r²SCAN run on strontium yttrium selenide (SrY₂Se₃) (P3̄m1), (101̄1) slab finished: workfunction = 3.0 eV
r²SCAN run on Pd9Te4 (P21/c), (10-1) surface finished: workfunction = 4.8 eV
r²SCAN run on NaIn (Fd-3m), (331) surface finished: workfunction = 2.9 eV
r²SCAN run on iridium indium boride (Ir₂InB₂) (I4/mmm), (103) slab finished: workfunction = 4.9 eV
r²SCAN run on titanium niobium carbide (Ti₅NbC₃) (C2/m), (102̄) slab finished: workfunction = 3.9 eV
r²SCAN run on HfZr2Ir3 (Immm), (112) surface finished: workfunction = 4.2 eV
r²SCAN run on HfZn intermetallic (Pm3̄m), (111) slab finished: workfunction = 4.0 eV
r²SCAN run on Mn₂VGa intermetallic (Fm3̄m), (331) slab finished: workfunction = 3.9 eV
r2SCAN+rVV10 run on CaRhBi intermetallic (Pnma), (010) slab finished: workfunction = 3.7 eV
r²SCAN run on CsCl-type CaPd (Pm-3m), (110) surface finished: workfunction = 3.1 eV
r2SCAN+rVV10 run on scandium oxide (Sc₆O₅) (C2/m), (131) slab finished: workfunction = 2.5 eV
r²SCAN run on zirconium oxide (Zr₂O) (P3̄m1), (0001) slab finished: workfunction = 4.0 eV